DFT results

CsRbHCl (R3m), neutral V$_\text{H}$, calculated in a cell of 28 atoms by DD-PBE0 => calculated widest gap near the Fermi level 3.084 eV, calculated gap between filled and empty levels 2.274 eV, net spin moment of the cell 1 μB, largest spin moment on one atom 0.016 μB